First-principles data

formula, symmetry, case, functional, remark, result, observed
tetragonal UCu2Si2, "I4/mmm, No. 139", -, PBEsol, -, lattice constant a 3.898 Å; lattice constant c 9.944 Å, "a = 3.984, c = 9.946 Å (ThCr2Si2 type)"
orthorhombic Y5Ni2Te, "Fmmm, No. 69", "I_Te defect, 1 in 4", PBEsol, -, lattice constant a 10.73 Å; lattice constant b 10.74 Å; lattice constant c 13.14 Å; mean distance from the doped site to its 10 nearest neighbours 3.280 Å; change in volume per atom 0.526 %, -
ZrNi2, Fd-3m, -, r2SCAN, -, lattice constant a 6.915 Å; density 8.381 g/cm³; mean distance to the nearest neighbour 2.586 Å; mean distance from Ni to its 6 nearest neighbours 2.445 Å, a = 6.925 Å (MgCu2 type (C15))
trigonal TaMoS3Se, "P3m1, No. 156", "Sb_Se defect (next to 3 Ta), 1 in 6", r2SCAN+D3(BJ), -, lattice constant a 3.259 Å; lattice constant c 25.33 Å; mean distance from the doped site to its 3 nearest neighbours 2.925 Å; change in volume per atom 0.453 %, -
ZrTiSn, I4/mmm, -, r2SCAN, -, lattice constant a 4.041 Å; lattice constant c 15.53 Å; density 6.751 g/cm³; mean distance to the nearest neighbour 2.893 Å; shortest distance between two atoms 2.858 Å, -
rhombohedral CrTa2NbC4, "R3m, No. 160", "Mn_Nb defect, 1 in 4", r2SCAN, -, lattice constant a 3.129 Å; lattice constant c 30.01 Å; mean distance from the doped site to its 6 nearest neighbours 2.188 Å; change in volume per atom -0.596 %, -
tetragonal HfPt2Ni, "P4/mmm, No. 123", "Ta_Hf defect, 1 in 8", r2SCAN, -, lattice constant a 3.930 Å; lattice constant c 3.880 Å; mean distance from the doped site to its 12 nearest neighbours 2.733 Å; change in volume per atom -0.327 %, -
rhombohedral MgLa2NbO6, "R-3, No. 148", "Cl_O defect, 1 in 18", r2SCAN, -, lattice constant a 5.795 Å; lattice constant c 13.75 Å; mean distance from the doped site to its 2 nearest neighbours 2.531 Å; change in volume per atom 4.899 %, -
monoclinic In3Ga2AsSb4, "C2, No. 5", "Ge_Ga defect (site 2 of 2), 1 in 6", r2SCAN, -, lattice constant a 6.319 Å; lattice constant b 31.60 Å; lattice constant c 4.457 Å; mean distance from the doped site to its 4 nearest neighbours 2.726 Å; change in volume per atom 0.866 %, -
tetragonal ZrNi2Si2, "I4/mmm, No. 139", "Fe_Ni defect, 1 in 10", r2SCAN, -, lattice constant a 3.745 Å; lattice constant c 9.658 Å; mean distance from the doped site to its 4 nearest neighbours 2.248 Å; change in volume per atom -0.123 %, -
Ga4Al3P7, Imm2, "Pb substituting for Ga (site 2 of 2), 1 in 8", r2SCAN, -, lattice constant a 3.898 Å; lattice constant b 27.36 Å; lattice constant c 5.518 Å; mean distance from the doped site to its 4 nearest neighbours 2.675 Å; change in volume per atom 3.047 %, -
TaNbN2, P321, "F substituting for N (next to 2 Nb and 3 Ta), 1 in 18", r2SCAN, -, lattice constant a 5.223 Å; lattice constant c 5.861 Å; mean distance from the doped site to its 5 nearest neighbours 2.265 Å; change in volume per atom 1.009 %, -
Hf2ZrVN4, R3m, "Sc substituting for Hf (site 2 of 2), 1 in 8", PBEsol, "doubtful: the cells may differ in a second way, such as a distortion that only some of them made, so their differences needn't come from the stated change", lattice constant a 3.137 Å; lattice constant c 30.30 Å; mean distance from the doped site to its 6 nearest neighbours 2.220 Å; change in volume per atom -0.192 %, -
monoclinic La2NiPtO6, "C2/m, No. 12", -, HSE06, not the ground state, lattice constant a 9.723 Å; lattice constant b 5.510 Å; lattice constant c 5.646 Å, -
CoNiSi4, Pmmn, "Ru substituting for Co, 1 in 4", r2SCAN, -, lattice constant a 3.790 Å; lattice constant b 5.402 Å; lattice constant c 7.597 Å; mean distance from the doped site to its 8 nearest neighbours 2.400 Å; change in volume per atom 2.598 %, -
hexagonal WTi2C2Si, "P6_3/mmc, No. 194", "As_Si defect, 1 in 8", r2SCAN, -, lattice constant a 3.092 Å; lattice constant c 17.41 Å; mean distance from the doped site to its 6 nearest neighbours 2.669 Å; change in volume per atom 0.228 %, -